DFT results

* zincblende SiC, carbon-site bismuth: r2SCAN with HSE06 band edges (remark: this method missed its lab check on levels) zero-phonon line energy E_ZPL for capture of an electron by the defect with charge +2 1.89 eV, lattice relaxation energy for electron capture by the +2 charge state 0.30 eV, mean energy of the phonons coupled to electron capture by a center of charge +2 84 meV, lower bound to the Huang-Rhys S factor for electron capture at a centre in charge state +2 3.5, classical electron capture barrier ΔEb (initial charge +2) 2.12 eV, FWHM at 300 K of the luminescence from electron capture by a centre of charge +2 0.39 eV
* InAl7N8 (Cm), Ru on Al's site, an ordered alloy, on the 4b site with 4 N neighbours at a mean 1.90 Å: r2SCAN with HSE06 band edges ZPL energy for hole capture by the 0 charge state 2.61 eV, reorganization energy for hole capture by the q = 0 defect 0.68 eV, average phonon energy ⟨ħω⟩ for hole trapping at a defect of charge 0 75 meV, lower limit on the Huang–Rhys factor for hole capture by a center of charge 0 9.1, crossing-point barrier for nonradiative multiphonon hole capture by the center in charge state 0 1.36 eV, spectral width of the emission at T = 300 K (h⁺ capture, initial q = 0) 0.56 eV